DFT results

- Cd2HgZnS4 (Pm, no. 6), substitutional P impurity at the S site (P_S) (next to 3 Cd and 1 Zn), 12.5% P-doped: r2SCAN lattice constant a 6.725 Å, lattice constant b 3.999 Å, lattice constant c 7.121 Å, mean distance from the doped site to its 4 nearest neighbours 2.459 Å, change in volume per atom -0.083 %
- Ti6CSb2(111) surface (Fm-3m, no. 225), 9.6 Å slab: r2SCAN work function 4.02 eV
- La3ZnIn2(10-10) surface (P-3m1, no. 164), 9.4 Å slab: r2SCAN surface energy 0.84 J/m²
- La3RuIn (R3c), Pb substituting for In, 1 in 6: r2SCAN lattice constant a 8.205 Å, lattice constant c 15.72 Å, mean distance from the doped site to its nearest neighbour 3.188 Å, change in volume per atom 0.238 %
- Mg6Zn2Se5STe2 (Fmm2, no. 42): HSE06 mean distance from S to its 4 nearest neighbours 2.480 Å
- Co3Cu2Al2(11-20) surface (R3m, no. 160), 3.9 Å slab: r2SCAN net moment 0.79 μB per atom
- In3GaP2As2 (P-4m2), neutral P vacancy (next to 2 Ga and 2 In), 32-atom cell, from the pure elements: LDA (remark: doubtful: it includes the strain energy of another functional's geometry) defect formation energy 2.57 eV
- Ba2GaSe(001) surface (Cmcm, no. 63), 9.1 Å slab: HSE06 (remark: doubtful: this k-mesh is coarse for a metal) work function 2.07 eV
- Lu5ScIrO12 (P1, no. 1): mBEEF largest spin moment on one atom 1.583 μB
- Sn3Ge3Se2Te4 (P1, no. 1), neutral Te vacancy defect (Vac_Te) (site 3 of 4), relative to the pure elements, supercell of 24 atoms: r2SCAN+rVV10 defect formation energy 2.31 eV
- Nb3Au (Pm-3n), Sc substituting for Nb, 1 in 24: GAM substitution energy -0.14 eV
- HfTi7Zn4N4 (C2/m, no. 12), dopants close together: PBEsol density of states within about 0.4 eV of the Fermi level 0.529 states/eV per atom, interaction energy of the pair (negative for attraction) -0.042 eV
- Rh7In (Fm-3m, no. 225): TASK density of states within about 0.4 eV of the Fermi level 0.987 states/eV per atom
- CoZnSnO4 (Imma, no. 74), neutral Sn antisite on the Co site (Sn_Co), relative to the pure elements, supercell of 28 atoms: PBEsol defect formation energy -0.04 eV
- TiTa4NbC6 (Pmm2, no. 25), substitutional Sn impurity at the Nb site (Sn_Nb), 1 of 4 replaced: vdW-DF3-opt1 (remark: doubtful: it includes the strain energy of another functional's geometry) substitution energy 5.67 eV
- HfPtAl (P-62m, no. 189): PBEsol (remark: doubtful: the cells may differ in a second way, such as a distortion that only some of them made, so their differences needn't come from the stated change) density of states within about 0.4 eV of the Fermi level 0.344 states/eV per atom
- Ga4Se3S (Pmn21), neutral Se-on-S antisite, 32-atom cell, from the pure elements: rVV10 defect formation energy 0.35 eV
- Mo2VO6 (P42/mnm, no. 136), neutral O vacancy defect (Va_O) (site 1 of 2), relative to the pure elements, supercell of 36 atoms: LDA (remark: doubtful: it includes the strain energy of another functional's geometry) defect formation energy 6.19 eV
- InAl2P2Sb (P3m1, no. 156): SevenNet-0 (machine-learned potential) bulk modulus 61 GPa
- Sc3Au2CuZn3 (P31m): PBEsol density of states within about 0.4 eV of the Fermi level 0.665 states/eV per atom
- B-tantalum pentoxide, substitutional Ga impurity at the Ta site (Ga_Ta), 25% Ga-doped: PBEsol net spin moment of the cell 2 μB, largest spin moment on one atom 0.750 μB
- 2H-copper aluminum oxide: DD-RSH-CAM computed widest gap near the Fermi level 4.355 eV, computed gap between filled and empty levels 4.355 eV
- Ca2Ti2SO5 (Fmm2, no. 42): HSE06 computed band gap 3.71 eV
- Pt7Sb (Fm-3m, no. 225), neutral Pt antisite on the Sb site (Pt_Sb), Pt-rich limit, 32-atom supercell: r2SCAN defect formation energy 0.29 eV